DFT results

At the DFT (PBEsol) level, the Al1 Cu1 Ni1 (11-20) surface (P3m1) (5.3 Å thick film) shows a mean distance to the nearest neighbour of 2.375 Å, a distance between the film's outermost nuclei of 4.261 Å and a shortest distance between two atoms of 2.309 Å.

At the revPBE+D3(BJ) level, MgCd3Zn4Se8 (P3m1) shows a calculated band gap of 0.95 eV.